With DFT-PBEsol, we obtain for Mg2La3In in P4/mmm, no. 123 a modulus of rigidity (Hill average) of 19.80 GPa, a modulus of elasticity (Hill average) of 50.87 GPa, an elastic stiffness coefficient c11 of 50.65 GPa, an elastic stiffness coefficient c12 of 35.06 GPa, an elastic stiffness coefficient c13 of 33.73 GPa and an elastic stiffness coefficient c33 of 48.10 GPa.
Calculations on Zr2AuC in R-3m, no. 166 with MACE-MPA-0 (machine-learned potential) yield a modulus of rigidity (Hill average) of 65.01 GPa, a modulus of elasticity (Hill average) of 170.3 GPa, an elastic stiffness coefficient c11 of 233.0 GPa, an elastic stiffness coefficient c12 of 93.48 GPa, an elastic stiffness coefficient c13 of 112.2 GPa and an elastic stiffness coefficient c33 of 242.8 GPa.
Calculations on Ag2ZnTiS2Te2 in Fmm2, no. 42 with PET-OMAD-S (machine-learned potential) yield a modulus of rigidity (Hill average) of 12.09 GPa, a modulus of elasticity (Hill average) of 33.85 GPa, a Poisson's ratio (Hill) of 0.400, a vL (polycrystal) of 3.671 km/s, a transverse sound velocity vt of the polycrystalline aggregate of 1.498 km/s and an elastic-constant Debye temperature TD of 172.7 K.
Calculations on MgVO3 in Cmcm, no. 63 with PET-OMat-S+D3(BJ) (machine-learned potential) yield a modulus of rigidity (Hill average) of 31.68 GPa, a modulus of elasticity (Hill average) of 86.93 GPa, a Poisson's ratio (Hill) of 0.372, a vL (polycrystal) of 7.353 km/s, a transverse sound velocity vt of the polycrystalline aggregate of 3.321 km/s and an elastic-constant Debye temperature TD of 459.9 K.
Calculations on TiCu4Al in F-43m with PET-MAD-S 1.6 (machine-learned potential) yield a modulus of rigidity (Hill average) of 60.81 GPa, a modulus of elasticity (Hill average) of 160.2 GPa, an elastic stiffness coefficient c11 of 202.0 GPa, an elastic stiffness coefficient c12 of 118.2 GPa, an elastic stiffness coefficient c44 of 78.02 GPa and a Poisson's ratio (Hill) of 0.317.
Calculations on ordered Mo0.5W2.5Pt in C2/m, no. 12 with MACE-MPA-0 (machine-learned potential) yield a modulus of rigidity (Hill average) of 67.52 GPa, a modulus of elasticity (Hill average) of 186.6 GPa, a maximum zone-centre vibrational frequency of the computational cell of 170.2 cm-1, a formation energy referenced to the P2/m phases of Mo3Pt and W3Pt of -4.104 meV atom⁻¹, a Poisson's ratio (Hill) of 0.382 and a vL (polycrystal) of 4.370 km/s.
With HISS, we obtain for SrYB2O6 in R-3, no. 148 a modulus of rigidity (Hill average) of 35.40 GPa, a modulus of elasticity (Hill average) of 94.15 GPa, an elastic stiffness coefficient c11 of 170.9 GPa, an elastic stiffness coefficient c12 of 73.68 GPa, an elastic stiffness coefficient c13 of 69.93 GPa and an elastic stiffness coefficient c33 of 97.76 GPa.
With DFT-HSE06, we obtain for HfMnGa in I4mm a modulus of rigidity (Hill average) of 80.71 GPa, a modulus of elasticity (Hill average) of 204.8 GPa, an elastic stiffness coefficient c11 of 282.6 GPa, an elastic stiffness coefficient c12 of 86.48 GPa, an elastic stiffness coefficient c13 of 115.5 GPa and an elastic stiffness coefficient c33 of 164.0 GPa.
With DFT-PBEsol, we obtain for rubidium hexafluorotantalate(V) (RbTaF6) in Fm-3m, no. 225 a modulus of rigidity (Hill average) of 4.74 GPa, a modulus of elasticity (Hill average) of 12.80 GPa, an elastic stiffness coefficient c11 of 37.67 GPa, an elastic stiffness coefficient c12 of 2.63 GPa and an elastic stiffness coefficient c44 of 1.12 GPa.
Calculations on KInSiGeO6 in C2, no. 5 with MACE-MPA-0 (machine-learned potential) yield a modulus of rigidity (Hill average) of 48.83 GPa, a modulus of elasticity (Hill average) of 123.8 GPa, a maximum zone-centre vibrational frequency of the computational cell of 940.3 cm-1, a formation energy referenced to the C2/c phases of KInGe2O6 and KInSi2O6 of 4.036 meV atom⁻¹, a Poisson's ratio (Hill) of 0.268 and a vL (polycrystal) of 5.957 km/s.
With PET-OMat-S (machine-learned potential), we obtain for PdCuIn2 in P4/mmm a modulus of rigidity (Hill average) of 20.77 GPa, a modulus of elasticity (Hill average) of 57.93 GPa, an elastic stiffness coefficient c11 of 105.9 GPa, an elastic stiffness coefficient c12 of 85.85 GPa, an elastic stiffness coefficient c13 of 80.58 GPa and an elastic stiffness coefficient c33 of 117.7 GPa.
Calculations on BaTiN2 in P4/nmm, no. 129 with PET-OMat-S (machine-learned potential) yield a modulus of rigidity (Hill average) of 37.29 GPa, a modulus of elasticity (Hill average) of 98.99 GPa, an elastic stiffness coefficient c11 of 163.6 GPa, an elastic stiffness coefficient c12 of 137.8 GPa, an elastic stiffness coefficient c13 of 55.97 GPa and an elastic stiffness coefficient c33 of 103.9 GPa.
Calculations on Al6P5As in P-4m2, no. 115 with GFN1-xTB (tight binding) yield a modulus of rigidity (Hill average) of 36.15 GPa, a modulus of elasticity (Hill average) of 92.42 GPa, an elastic stiffness coefficient c11 of 125.2 GPa, an elastic stiffness coefficient c12 of 29.56 GPa, an elastic stiffness coefficient c13 of 53.52 GPa and an elastic stiffness coefficient c33 of 101.3 GPa.
Calculations on ScZrRuZn in F-43m, no. 216 with MACE-MPA-0 (machine-learned potential) yield a modulus of rigidity (Hill average) of 39.62 GPa, a modulus of elasticity (Hill average) of 107.0 GPa, an elastic stiffness coefficient c11 of 169.5 GPa, an elastic stiffness coefficient c12 of 93.28 GPa, an elastic stiffness coefficient c44 of 40.65 GPa and a Poisson's ratio (Hill) of 0.350.
With PET-MAD-S 1.6 (machine-learned potential), we obtain for CdAlPSe in R3m a modulus of rigidity (Hill average) of 29.52 GPa, a modulus of elasticity (Hill average) of 76.92 GPa, an elastic stiffness coefficient c11 of 106.8 GPa, an elastic stiffness coefficient c12 of 41.22 GPa, an elastic stiffness coefficient c13 of 39.88 GPa and an elastic stiffness coefficient c33 of 131.7 GPa.
Calculations on ordered Sn0.1Ge0.3Si0.6 in Imm2, no. 44 with PET-MAD-S 1.6 (machine-learned potential) yield a modulus of rigidity (Hill average) of 45.15 GPa, a modulus of elasticity (Hill average) of 113.1 GPa, a Poisson's ratio (Hill) of 0.252, an empirical Vickers hardness estimate of 6.817 GPa, a vL (polycrystal) of 6.001 km/s and a transverse sound velocity vt of the polycrystalline aggregate of 3.455 km/s.
Calculations on CuAgGe4P6 in Cm, no. 8 with MACE-MPA-0 (machine-learned potential) yield a modulus of rigidity (Hill average) of 22.53 GPa, a modulus of elasticity (Hill average) of 61.06 GPa, a maximum zone-centre vibrational frequency of the computational cell of 327.7 cm-1, a formation energy referenced to the Imm2 phases of CuGe2P3 and AgGe2P3 of 4.825 meV atom⁻¹, a Poisson's ratio (Hill) of 0.355 and a vL (polycrystal) of 4.736 km/s.
Calculations on Pb4GeTe5 in I4/mmm with GFN1-xTB (tight binding) yield a modulus of rigidity (Hill average) of 44.71 GPa, a modulus of elasticity (Hill average) of 115.8 GPa, an elastic stiffness coefficient c11 of 150.1 GPa, an elastic stiffness coefficient c12 of 125.9 GPa, an elastic stiffness coefficient c13 of -4.68 GPa and an elastic stiffness coefficient c33 of 312.5 GPa.
With EAM (force field), we obtain for FePtNi10 in C2/m, no. 12 a modulus of rigidity (Hill average) of 77.34 GPa, a modulus of elasticity (Hill average) of 204.0 GPa, a maximum zone-centre vibrational frequency of the computational cell of 315.0 cm-1, a formation energy referenced to the Cmmm phases of FeNi5 and PtNi5 of -6.171 meV atom⁻¹, a Poisson's ratio (Hill) of 0.319 and a vL (polycrystal) of 5.255 km/s.
Calculations on KBiSeTe in R3m with PET-MAD-S 1.6 (machine-learned potential) yield a modulus of rigidity (Hill average) of 16.36 GPa, a modulus of elasticity (Hill average) of 41.29 GPa, an elastic stiffness coefficient c11 of 53.92 GPa, an elastic stiffness coefficient c12 of 15.75 GPa, an elastic stiffness coefficient c13 of 19.52 GPa and an elastic stiffness coefficient c33 of 42.92 GPa.
With PET-OMat-S (machine-learned potential), we obtain for RuRhInSn in F-43m a modulus of rigidity (Hill average) of 50.06 GPa, a modulus of elasticity (Hill average) of 135.5 GPa, an elastic stiffness coefficient c11 of 204.2 GPa, an elastic stiffness coefficient c12 of 129.4 GPa, an elastic stiffness coefficient c44 of 60.85 GPa and a Poisson's ratio (Hill) of 0.354.
Calculations on TaCo2B4 in Immm, no. 71 with PET-OMat-S (machine-learned potential) yield a modulus of rigidity (Hill average) of 176.0 GPa, a modulus of elasticity (Hill average) of 440.0 GPa, a Poisson's ratio (Hill) of 0.250, a vL (polycrystal) of 7.441 km/s, a transverse sound velocity vt of the polycrystalline aggregate of 4.296 km/s and an elastic-constant Debye temperature TD of 695.6 K.
Calculations on In5Al2As4P3 in R3m, no. 160 with SevenNet-l3i5 (machine-learned potential) yield a modulus of rigidity (Hill average) of 28.77 GPa, a modulus of elasticity (Hill average) of 73.90 GPa, an elastic stiffness coefficient c11 of 100.4 GPa, an elastic stiffness coefficient c12 of 37.65 GPa, an elastic stiffness coefficient c13 of 32.93 GPa and an elastic stiffness coefficient c33 of 106.4 GPa.
Calculations on Mo3Ge2Si4 in C222 with DFT-PBEsol yield a modulus of rigidity (Hill average) of 143.4 GPa, a modulus of elasticity (Hill average) of 349.4 GPa, a Poisson's ratio (Hill) of 0.218, a vL (polycrystal) of 7.373 km/s, a transverse sound velocity vt of the polycrystalline aggregate of 4.428 km/s and an elastic-constant Debye temperature TD of 608.6 K.